Hf2ZrTi3Sn3 (space group Amm2) by DFT-PBEsol -> elastic-constant Debye temperature TD 312.2 K
MoP2 (space group C2/m, No. 12) by hybrid DFT (HSE06) -> elastic-constant Debye temperature TD 642.9 K
Zn6Au2AgTa3 (space group Cmmm, No. 65) by hybrid DFT (HSE06) -> elastic-constant Debye temperature TD 269.6 K
KNbS2 (space group P-6m2) by DFT (r2SCAN) -> elastic-constant Debye temperature TD 422.1 K
HfLaPO6 (space group P312, No. 149) by DFT (r2SCAN) -> elastic-constant Debye temperature TD 457.2 K
NiNaF3 (space group Pm-3m, No. 221) by SevenNet-0 (machine-learned potential) -> elastic-constant Debye temperature TD 420.9 K
Co2N (space group Pbcn) by DFT (r2SCAN) -> elastic-constant Debye temperature TD 530.0 K
Zr3CdO (space group Cmcm, No. 63), keeping the MgZr3O lattice by DFT (r2SCAN) -> elastic-constant Debye temperature TD 376.0 K